DFT results

compound; case; theory; remark; D(H⁺)/D(D⁺) at 100 °C; D(H⁺)/D(D⁺) at 200 °C; D(H⁺)/D(D⁺) at 300 °C; D(H⁺)/D(D⁺) at 400 °C
hydrogen interstitial (H_i) in low-density amorphous InGaZnO4, density 5.24 g/cc; 168-atom sample no. 4; r²SCAN + transition-state theory; "a learned potential made the glass; not checked against measurements"; 3.4; 2.8; 2.4; 2.2
H_i in a-Ga-Zn-O (Ga:Zn = 1:5); 150-atom sample no. 6; r²SCAN + transition-state theory; "a learned potential made the glass; not checked against measurements"; 1.4; 1.3; 1.3; 1.3
interstitial H in amorphous In-Ga-Zn oxide (In:Ga:Zn = 2:1:2); 161-atom sample no. 4; r²SCAN + transition-state theory; "a learned potential made the glass; not checked against measurements"; 1.6; 1.4; 1.3; 1.3